DFT results

Within r2SCAN, Ti3MoSi2 (space group Cmmm) is found to have an electron-phonon coupling parameter of 0.590 and an electron mean free path at 300 K of 2.450 nm.